Computed values

r2SCAN gives MnRh3Ge2 (space group P6_3/mmc, #194) an electrons per atom (filled shells, Mn 3d) of 5.4, a band centre from the Fermi level (filled shells, Mn 3d) of -3.10 eV, an electrons per atom (filled shells, Rh 4d) of 8.4, a band centre from the Fermi level (filled shells, Rh 4d) of -2.75 eV, an electrons per atom (filled shells, Ge 4s) of 1.4 and a band centre from the Fermi level (filled shells, Ge 4s) of -9.53 eV.
r2SCAN gives Ca6Pd2O (space group P2_1/c, #14) an electrons per atom (filled shells, Pd 4d) of 9.7, a band centre from the Fermi level (filled shells, Pd 4d) of -2.97 eV, an electrons per atom (filled shells, O 2p) of 5.5 and a band centre from the Fermi level (filled shells, O 2p) of -4.80 eV.
r2SCAN+rVV10 predicts that RbK2OI (space group P4/mmm, #123) has an electrons per atom (filled shells, I 5p) of 5.7 and a band centre from the valence band top (filled shells, I 5p) of -4.07 eV.
r2SCAN gives YCrOTe2 (space group C2/m, #12) an electrons per atom (filled shells, Y 4d) of 1.5, a band centre from the Fermi level (filled shells, Y 4d) of -4.47 eV, an electrons per atom (filled shells, Cr 3d) of 4.7, a band centre from the Fermi level (filled shells, Cr 3d) of -2.46 eV, an electrons per atom (filled shells, O 2p) of 4.9 and a band centre from the Fermi level (filled shells, O 2p) of -5.15 eV.
r2SCAN predicts that Rh2PdSb (space group P4/mmm) has an electrons per atom (filled shells, Sb 5p) of 3.0 and a band centre from the Fermi level (filled shells, Sb 5p) of -5.14 eV.
r2SCAN gives La2CoCu (space group Amm2, #38) an electrons per atom (filled shells, La 5d) of 2.4, a band centre from the Fermi level (filled shells, La 5d) of -1.71 eV, an electrons per atom (filled shells, La 4f) of 0.2, a band centre from the Fermi level (filled shells, La 4f) of -1.35 eV, an electrons per atom (filled shells, Co 3d) of 7.8 and a band centre from the Fermi level (filled shells, Co 3d) of -1.78 eV.
r2SCAN gives La2AgCuO2Te2 (space group P-4m2) an electrons per atom (filled shells, Ag 4d) of 9.9, a band centre from the valence band top (filled shells, Ag 4d) of -4.60 eV, an electrons per atom (filled shells, La 5d) of 1.4, a band centre from the valence band top (filled shells, La 5d) of -4.08 eV, an electrons per atom (filled shells, La 4f) of 0.2 and a band centre from the valence band top (filled shells, La 4f) of -3.12 eV.
r2SCAN predicts that Y3AsP2 (space group P-3m1, #164) has an electrons per atom (filled shells, Y 4d) of 1.9, an electrons per atom (filled shells, As 4s) of 1.5, a band centre from the Fermi level (filled shells, As 4s) of -10.23 eV, an electrons per atom (filled shells, As 4p) of 4.0, a band centre from the Fermi level (filled shells, As 4p) of -2.10 eV and an electrons per atom (filled shells, P 3p) of 4.0.
r2SCAN predicts that LaHf5 (space group P-62m, #189) has an electrons per atom (filled shells, La 5d) of 2.7, a band centre from the Fermi level (filled shells, La 5d) of -1.81 eV, an electrons per atom (filled shells, La 4f) of 0.2, a band centre from the Fermi level (filled shells, La 4f) of -0.81 eV, an electrons per atom (filled shells, Hf 5d) of 3.0 and a band centre from the Fermi level (filled shells, Hf 5d) of -1.43 eV.
r2SCAN gives CrP2 (space group C2/m) an electrons per atom (filled shells, Cr 3d) of 5.5, a band centre from the Fermi level (filled shells, Cr 3d) of -2.72 eV, an electrons per atom (filled shells, P 3p) of 3.3 and a band centre from the Fermi level (filled shells, P 3p) of -5.05 eV.
r2SCAN+rVV10 predicts that Ba2Ca2Sb2O (space group I4/mmm, #139) has an electrons per atom (filled shells, O 2p) of 5.4 and a band centre from the valence band top (filled shells, O 2p) of -3.19 eV.
r2SCAN gives Ca2MnAs2 (space group Ibam, #72) an electrons per atom (filled shells, Mn 3d) of 5.6, a band centre from the valence band top (filled shells, Mn 3d) of -2.76 eV, an electrons per atom (filled shells, As 4s) of 1.8, a band centre from the valence band top (filled shells, As 4s) of -10.14 eV, an electrons per atom (filled shells, As 4p) of 4.8 and a band centre from the valence band top (filled shells, As 4p) of -1.95 eV.
r2SCAN+rVV10 predicts that Ba2YTe3 (space group C2/m, #12) has an electrons per atom (filled shells, Ba 5p) of 6.0, a band centre from the Fermi level (filled shells, Ba 5p) of -14.70 eV, an electrons per atom (filled shells, Y 4d) of 2.0, an electrons per atom (filled shells, Te 5s) of 1.8, a band centre from the Fermi level (filled shells, Te 5s) of -11.99 eV and an electrons per atom (filled shells, Te 5p) of 5.1.
r2SCAN+rVV10 predicts that Sm3Au3Sb4 (space group I-43d, #220) has an electrons per atom (filled shells, Sm 5d) of 2.2, a band centre from the valence band top (filled shells, Sm 5d) of -2.55 eV, an electrons per atom (filled shells, Au 5d) of 9.6, a band centre from the valence band top (filled shells, Au 5d) of -5.14 eV, an electrons per atom (filled shells, Sb 5s) of 1.6 and a band centre from the valence band top (filled shells, Sb 5s) of -9.17 eV.
r2SCAN+rVV10 predicts that Rb4AgAuSb2 (space group C2/m) has an electrons per atom (filled shells, Sb 5s) of 1.7, a band centre from the valence band top (filled shells, Sb 5s) of -8.23 eV, an electrons per atom (filled shells, Sb 5p) of 4.5 and a band centre from the valence band top (filled shells, Sb 5p) of -1.06 eV.
r2SCAN gives ScHfN2 (space group P4/mmm, #123) an electrons per atom (filled shells, Sc 3d) of 1.5, a band centre from the Fermi level (filled shells, Sc 3d) of -4.30 eV, an electrons per atom (filled shells, Hf 5d) of 2.3, a band centre from the Fermi level (filled shells, Hf 5d) of -4.73 eV, an electrons per atom (filled shells, N 2p) of 4.2 and a band centre from the Fermi level (filled shells, N 2p) of -5.07 eV.
r2SCAN gives NaYTe4O10 (space group P4_2/nbc, #133) an electrons per atom (filled shells, O 2p) of 5.0 and a band centre from the valence band top (filled shells, O 2p) of -2.25 eV.
r2SCAN predicts that Mn2Pd3Pt2 (space group C2/m, #12) has an electrons per atom (filled shells, Mn 3d) of 5.4, a band centre from the Fermi level (filled shells, Mn 3d) of -3.04 eV, an electrons per atom (filled shells, Pd 4d) of 9.4, a band centre from the Fermi level (filled shells, Pd 4d) of -2.70 eV, an electrons per atom (filled shells, Pt 5d) of 9.1 and a band centre from the Fermi level (filled shells, Pt 5d) of -3.08 eV.
r2SCAN predicts that Nb2MoFe (space group P4/mmm, #123) has an electrons per atom (filled shells, Nb 4d) of 4.2, a band centre from the Fermi level (filled shells, Nb 4d) of -2.34 eV, an electrons per atom (filled shells, Mo 4d) of 5.3, a band centre from the Fermi level (filled shells, Mo 4d) of -2.22 eV, an electrons per atom (filled shells, Fe 3d) of 6.7 and a band centre from the Fermi level (filled shells, Fe 3d) of -2.29 eV.
r2SCAN predicts that orthorhombic SrBi4Ti4O15 has an electrons per atom (filled shells, Bi 6s) of 1.8, a band centre from the valence band top (filled shells, Bi 6s) of -8.00 eV, an electrons per atom (filled shells, Bi 6p) of 1.3, a band centre from the valence band top (filled shells, Bi 6p) of -3.52 eV, an electrons per atom (filled shells, Ti 3d) of 2.0 and a band centre from the valence band top (filled shells, Ti 3d) of -3.12 eV.
r2SCAN+rVV10 gives RbBaTaO4 (space group P2_1/m, #11) an electrons per atom (filled shells, Rb 4p) of 6.0, a band centre from the valence band top (filled shells, Rb 4p) of -8.76 eV, an electrons per atom (filled shells, Ba 5p) of 6.0, a band centre from the valence band top (filled shells, Ba 5p) of -10.05 eV, an electrons per atom (filled shells, Ta 5d) of 2.6 and a band centre from the valence band top (filled shells, Ta 5d) of -2.20 eV.
r2SCAN gives Sc10Ge4N3 (space group I4/mmm, #139) an electrons per atom (filled shells, N 2p) of 4.2 and a band centre from the Fermi level (filled shells, N 2p) of -4.90 eV.
r2SCAN predicts that Fe6CN (space group R-3, #148) has an electrons per atom (filled shells, Fe 3d) of 6.6, a band centre from the Fermi level (filled shells, Fe 3d) of -2.99 eV, an electrons per atom (filled shells, C 2p) of 3.5, a band centre from the Fermi level (filled shells, C 2p) of -5.93 eV, an electrons per atom (filled shells, N 2p) of 4.3 and a band centre from the Fermi level (filled shells, N 2p) of -6.97 eV.
r2SCAN+U predicts that PuTiO3Cl (space group C2/m) has an electrons per atom (filled shells, O 2p) of 4.8, a band centre from the valence band top (filled shells, O 2p) of -4.29 eV, an electrons per atom (filled shells, Cl 3p) of 5.3 and a band centre from the valence band top (filled shells, Cl 3p) of -4.28 eV.